{"formula": "Hf2ZrGeO8", "sg": "R3m, rhombohedral", "xc": "DFT-r2SCAN", "reciprocal of the direction-averaged inverse hole effective mass [m0]": 1.098}
{"formula": "KBaSnNbO6", "sg": "F-43m", "xc": "DFT-PBEsol", "E_form [eV per atom]": -2.5}
{"formula": "zinc silicon nitride (ZnSiN2)", "sg": "P3m1, trigonal", "case": "+3% biaxial strain in the (11-20) plane", "xc": "GW (G₀W₀@PBE)", "theoretical band gap E_g [eV]": 1.3}
{"formula": "Sn2Ge3SiN8", "sg": "Cm", "case": "+0.5% biaxial strain in the (001) plane", "xc": "DFT-PBEsol", "lowest Γ-point phonon frequency excluding acoustic modes (imaginary reported as negative) [cm-1]": 123.7}
{"formula": "ordered Si0.5Ge0.5", "sg": "P-6m2, hexagonal", "case": "+2.4% biaxial strain in the (10-10) plane", "xc": "DFT (LDA)", "elastic strain energy [meV atom⁻¹]": 13.88, "mean in-plane stress (negative in compression) [GPa]": 4.302}
{"formula": "PbNi2O3", "sg": "Cmmm, orthorhombic", "xc": "DFT-r2SCAN", "density of electronic states g(E) within roughly 0.2 eV on either side of the Fermi level [states/eV per atom]": 0.380, "DOS spin polarization near E_F [%]": -31.68, "highest spin magnetic moment among all atomic sites [Bohr magnetons]": 0.612}
{"formula": "Ba3CrAsSb2", "sg": "Cmce, orthorhombic", "xc": "DFT-PBE", "highest spin magnetic moment among all atomic sites [Bohr magnetons]": 3.030}
{"formula": "AuAlS2", "sg": "P-3m1, trigonal", "xc": "LAK", "V/N [Å3/atom]": 19}
{"formula": "manganese selenide (MnSe)", "sg": "P6_3/mmc, hexagonal", "case": "+1% uniaxial strain along [0001], other dimensions held", "xc": "PET-OMat-S (machine-learned potential)", "remark": "without LO-TO splitting", "top zone-centre optical mode [cm-1]": 186}
{"formula": "rutile manganese(II) fluoride", "sg": "P4_2/mnm, tetragonal", "xc": "DFT (LDA)", "magnetization M [μB per atom]": 0.0}
{"formula": "ilmenite-type manganese titanate", "case": "-1.5% biaxial strain in the (0001) plane", "measured": "unstrained MnTiO3 (R-3): ordered moment = 4.6 μB (for Mn, neutron diffraction)", "xc": "PBE+U", "highest spin magnetic moment among all atomic sites [Bohr magnetons]": 4.578}
{"formula": "LaMnAu2", "sg": "P4/mmm, tetragonal", "case": "-1% biaxial strain in the (001) plane", "xc": "DFT-PBE", "magnetization M [μB per atom]": 1.0}
{"formula": "GeSb2Se2Te2", "case": "2D sheet, +0.75% uniaxial strain along a shortest lattice vector", "xc": "DFT-PBEsol", "remark": "doubtful", "electron affinity (EA) [eV]": 5.1}
{"formula": "CsGaSeTe", "sg": "Fmmm, orthorhombic", "xc": "PET-OMAD-S (machine-learned potential)", "E_form [eV per atom]": -0.8}
{"formula": "Al4SbPAs2", "sg": "Pm", "case": "-1% biaxial strain in the (001) plane", "xc": "GFN1-xTB (tight binding)", "elastic strain energy [meV atom⁻¹]": 1.721, "mean in-plane stress (negative in compression) [GPa]": -1.282}
{"formula": "CSi3O8", "sg": "P3, trigonal", "xc": "SevenNet-l3i5 (machine-learned potential)", "V/N [Å3/atom]": 14}